Computed values

Q: What does r2SCAN+rVV10 give for hexagonal ordered AcAs₀.₅P₀.₅ (#194)?
A: The bulk modulus K is 66 GPa.

Q: What does r²SCAN give for RbHf6N7 (P3m1)?
A: The bulk modulus K is 197 GPa.